DFT results

We ran r²SCANh on Ba2CaGe2O7 (space group P-42_1m) and found that its net moment is 0.00 μB/atom.

We ran r²SCAN+U on K4Ni3F12 (space group I4/mmm) and found that its density is 3.65 g/cm³ and its states at Fermi level is 0.066 per eV per atom.

We ran DFT (r2SCAN) on LiRh6GaH (lithium rhodium gallium hydride) (space group F-43m) and found that its density is 10.40 g/cm³, its cohesive energy is 4.53 eV/atom and its states at Fermi level is 1.01 per eV per atom.

We ran r²SCAN+rVV10 on Rh2SiTe2 (space group C2/m) and found that its net moment is 0.00 μB/atom.